[r2SCAN+SOC] WNi₅Al₄ (space group No. 123), -1.5% biaxial strain in the (001) plane: DOS within ~0.2 eV of EF = 0.567 states/eV per atom
[r²SCAN] InTe (space group Pm-3m): DOS within ~0.2 eV of EF = 0.602 states/eV per atom, average vF = 7.319 10⁵ m/s
[r²SCAN] Pt3Au7 (space group Amm2), on the lattice of Pt3Pd7: DOS within ~0.2 eV of EF = 0.396 states/eV per atom
[r²SCAN] La₄CoAg₂ (space group No. 12), at 8 GPa (remark: doubtful: the average over energy may be far from the value at the Fermi level itself, and can even change the other way): DOS within ~0.2 eV of EF = 0.864 states/eV per atom
[WC] Hf₂C (space group No. 164): DOS within ~0.2 eV of EF = 0.677 states/eV per atom, average vF = 3.305 10⁵ m/s
[HSE06] B20 chromium monosilicide, -4.5% uniaxial strain along [110]: DOS within ~0.2 eV of EF = 0.414 states/eV per atom
[PBEsol] Ti5Al2C3 (space group R-3m), -1% biaxial strain in the (11-20) plane: DOS within ~0.2 eV of EF = 0.330 states/eV per atom, E(ε) − E(0) = 2.955 meV atom⁻¹, ⟨σ∥⟩ (tension positive) = -3.734 GPa
[PBEsol] SnSi8C (space group R3m) (remark: doubtful): DOS within ~0.2 eV of EF = 0.152 states/eV per atom
[BEEF-vdW] Au₂Ag₆Bi (space group No. 71) (remark: doubtful): DOS within ~0.2 eV of EF = 0.280 states/eV per atom
[SCAN] Nb3Au2 (space group I4/mmm), +1% biaxial strain in the (001) plane, other dimensions held: DOS within ~0.2 eV of EF = 0.658 states/eV per atom
[PBEsol] Cu₂HgSnSTe₃ (space group No. 8), +3% uniaxial strain along [010]: DOS within ~0.2 eV of EF = 0.074 states/eV per atom, E(ε) − E(0) = 4.148 meV atom⁻¹, uniaxial stress σ (positive in tension) = 1.671 GPa
[r²SCAN] GeTa₄C₄Sn (space group No. 82): DOS within ~0.2 eV of EF = 0.512 states/eV per atom
[LAK] ZrW₂NbC₄ (space group No. 12): DOS within ~0.2 eV of EF = 0.237 states/eV per atom
[EV93] Al₂Co₇Ni (space group No. 156), at 20 GPa: DOS within ~0.2 eV of EF = 0.947 states/eV per atom, spin polarization P close to the Fermi level = -44.52 %, maximum local spin moment = 1.648 μ_B
[mTASK] VReSe₃Te (space group No. 6), -3% biaxial strain in the (001) plane, other dimensions held: DOS within ~0.2 eV of EF = 0.210 states/eV per atom
[PBEsol] Ga₂AlBP₃Sb (space group No. 156): DOS within ~0.2 eV of EF = 0.155 states/eV per atom
[HSE06] Ag₉Zn (space group No. 47) (remark: doubtful: the k-mesh, or the interpolation on it, may be too coarse): DOS within ~0.2 eV of EF = 0.243 states/eV per atom
[PBEsol] NiAuAl₄ (space group No. 156), on the lattice of NiCuAl4 (remark: doubtful): DOS within ~0.2 eV of EF = 0.313 states/eV per atom
[LDA] Ti₃Sn (space group No. 221), +2.25% shear strain between [110] and [001]: DOS within ~0.2 eV of EF = 1.474 states/eV per atom, E(ε) − E(0) = 2.539 meV atom⁻¹, shearing stress = 2.160 GPa
[rev-vdW-DF2+SOC] Pt₂Cu₃ (space group No. 139): DOS within ~0.2 eV of EF = 0.569 states/eV per atom
[SCAN] RuBi₂ (space group No. 225): DOS within ~0.2 eV of EF = 0.625 states/eV per atom, average vF = 5.937 10⁵ m/s, total energy with respect to the C2/m structure = 116.8 meV atom⁻¹
[r²SCAN] AgCu (space group No. 166), +1.5% uniaxial strain along [0001], other dimensions held: DOS within ~0.2 eV of EF = 0.274 states/eV per atom, average vF = 12.84 10⁵ m/s, E(ε) − E(0) = 1.907 meV atom⁻¹, uniaxial stress σ (positive in tension) = 3.077 GPa
[HSE06] Al4N2AsSb (space group Pmm2), -1% biaxial strain in the (100) plane: DOS within ~0.2 eV of EF = 0.148 states/eV per atom
[TPSS] NaAc2OsSe6 (space group Fm-3m): DOS within ~0.2 eV of EF = 0.979 states/eV per atom